Simulation summary

Crystal & Symmetry & System & Method & Remark & Result & experiment \\
\hline
cubic In32BiP31 & P-43m & - & r²SCAN+rVV10 & - & compression modulus 69 GPa & - \\
monoclinic Ba3Cd4O7 & C2/m & - & DFT (r2SCAN) & - & compression modulus 98 GPa & - \\
orthorhombic Na6SbAsO6 & Fmm2 & - & DFT (r2SCAN) & - & atomic volume 14.7 Å3/atom & - \\
orthorhombic SrGeOSe2 & P2_12_12_1 & - & r²SCAN+rVV10 & - & crystallographic density D_x 4.61 g/cc; energy relative to the most stable decomposition products -28 meV per atom; crystal binding energy relative to isolated atoms 4.51 eV atom⁻¹ & density = 4.6 g/cm³ (orthorhombic, X-ray diffraction) \\
orthorhombic K2NiO3 & Pnma & - & r²SCAN+U & - & formation enthalpy -1.21 eV atom⁻¹ & - \\
monoclinic Mg6Cr2RhV9O24 & C2/m & (011) surface plane & DFT (r2SCAN) & - & molecular CH4 adsorption energy (DFT, r2SCAN) -0.57 eV & - \\
rhombohedral BaCaGaSbO6 & R3 & - & r²SCAN+rVV10 & - & net spin moment 0.00 μB per atom & - \\
orthorhombic Zr6ON2 & Pnnm & - & DFT (r2SCAN) & - & rigidity modulus 93 GPa; Young's modulus 235 GPa & - \\
tetragonal Sc10Pt9 & I4/m & - & DFT (r2SCAN) & - & calculated VBM–CBM gap 0.00 eV & - \\
tetragonal CuNiMn2S4 & I-42m & - & DFT (r2SCAN) & - & net spin moment 0.88 μB per atom & - \\
orthorhombic Mn4AlB5 & Pmmm & - & DFT (r2SCAN) & - & calculated VBM–CBM gap 0.00 eV & - \\
rhombohedral Sc2PS & R-3m & (10-14) surface plane & DFT (r2SCAN) & - & surface energy γ 0.75 J/m2 & - \\
monoclinic Nd3CuO6 & P2/m & - & DFT (r2SCAN) & - & compression modulus 139 GPa & - \\
hexagonal Ag3Ta4S8 & P6_3mc & - & DFT (r2SCAN) & - & crystallographic density D_x 7.48 g/cc; energy relative to the most stable decomposition products 46 meV per atom; crystal binding energy relative to isolated atoms 5.20 eV atom⁻¹; D(E_F) 0.24 per eV per atom & - \\
tetragonal ordered Cd0.8Zn0.2O & I4/m & - & r²SCAN+rVV10 & - & atomic volume 12.2 Å3/atom & - \\
LiBi2Te4 & R-3m & (0001) surface & r²SCAN+rVV10 & - & E_vac − E_F 5.58 eV & - \\
orthorhombic LaAl2As3 & Cmc2_1 & (310) surface plane & DFT (r2SCAN) & perhaps lowered by a distortion & surface energy γ 0.57 J/m2 & - \\
Fe2GaB2 & I41/amd & (112) surface & DFT (r2SCAN) & - & E_vac − E_F 4.72 eV & - \\
tetragonal Mg2InVN4 & I-42m & - & r²SCAN+rVV10 & - & compression modulus 148 GPa & - \\
orthorhombic Ti6Ni17Ge4Si3 & Fmm2 & - & DFT (r2SCAN) & - & rigidity modulus 93 GPa; Young's modulus 243 GPa & - \\
CsTh2As3 & P-3m1 & - & r²SCAN+rVV10 & - & net spin moment 0.00 μB per atom & - \\
3R-silver nickelate & R-3m & - & DFT (PBEsol) & - & net spin moment 0.00 μB per atom & - \\
cubic IrBe2Al & Fm-3m & - & DFT (r2SCAN) & - & rigidity modulus 46 GPa; Young's modulus 128 GPa & - \\
V4Au2C3 & P-6m2 & - & DFT (r2SCAN) & - & rigidity modulus 89 GPa; Young's modulus 235 GPa & - \\
ReN & Pm-3m & - & DFT (r2SCAN) & - & compression modulus 397 GPa & - \\
monoclinic Hf3PdSb7 & P2_1/m & - & DFT (r2SCAN) & - & net spin moment 0.00 μB per atom & - \\
orthorhombic Rb4Ta5W10N20 & Amm2 & - & DFT (r2SCAN) & - & atomic volume 12.0 Å3/atom & - \\
CdCl2 & P42/mnm & - & an optimally tuned hybrid with spin-orbit coupling & - & calculated VBM–CBM gap 5.57 eV & CdCl2 (phase not stated): band gap = 6.7 eV (35 K, approximate, onset of interband transition above exciton peak, reflectance) \\
orthorhombic Sc7Pd39BeSn8Si & Imm2 & - & DFT (PBEsol) & - & rigidity modulus 57 GPa; Young's modulus 151 GPa & - \\
rhombohedral Zr3C2 & R-3m & (0001) surface plane & r²SCAN+rVV10 & - & surface energy γ 1.66 J/m2 & - \\
monoclinic Cs3Bi2Ta3O12 & C2/m & - & DFT (r2SCAN) & - & formation enthalpy -2.42 eV atom⁻¹ & - \\
Fe3CoB8 & Pm & - & DFT (r2SCAN) & - & net spin moment 0.08 μB per atom & - \\